DFT (LDA) gives AlB$_{5}$N$_{5}$As [P-6m2] a computed band gap E$_{g}$ of 0.47 eV.

SevenNet-0 (machine-learned potential) predicts that CoCuInSb [P2/m] (remark: without LO-TO splitting) has a highest-frequency Γ mode without LO–TO splitting of 224 cm^-1.

r2SCAN+SOC predicts that C$_{8}$H$_{32}$B$_{6}$CrO$_{2}$ [P2$_{1}$/c] (1.5 GPa) (remark: not the ground state; doubtful: the cells may be in different spin or electronic states, so their differences needn't come from the stated change) has a magnetic moment per atom of 0.08 Bohr magnetons per atom.

rev-vdW-DF2 predicts that InHBrI [P3m1] has a cell volume per atom of 23.3 Å^3/atom.

DFT-r2SCAN predicts that Ta5Nb3Mn4In4 [I4mm] (at 7.5 GPa) has a ΔV/V$_{0}$ of -4.069 %.

DD-RSH-CAM predicts that SrCu$_{2}$O$_{2}$ [I4$_{1}$/amd] (+1.5% isotropic strain within the (110) plane) has a computed smallest direct gap of 4.011 eV. Measurements on SrCu2O2 (I41/amd) find a band gap of 3.2 eV (p-type).

MACE-MPA-0 (machine-learned potential) gives Ba$_{4}$SrO$_{5}$ [I4/m] a formation enthalpy of -2.63 eV/atom.

WC gives YSc2As3 [I4/mmm] an electronic density of states near the Fermi level (within about 0.2 eV) of 0.130 states/eV per atom.

DFT (LDA) predicts that Fe7Ni2 [P-3m1] has a cell volume per atom of 10.7 Å^3/atom.

MACE-MPA-0 (machine-learned potential) gives YRu$_{2}$GeP [I4mm] a B$_{0}$ of 142 GPa.

rVV10 gives ZrPtS$_{4}$ [P-1] an electron effective mass m* of 0.96 m_0.

DFT (LDA) gives SnGe$_{2}$SSe$_{5}$ [Cm] (remark: doubtful: it includes the strain energy of another functional's geometry) a formation enthalpy of -0.22 eV/atom.